Calculated properties

With PBEsol+DMFT, we obtain for a (100) film of Mn2Ga5 (about 9 Å thick) a highest long-lived on-site d-electron moment in the paramagnetic (PM) phase of 3.117 Bohr magnetons and a maximum instantaneous local moment of a d shell of 3.353 Bohr magnetons.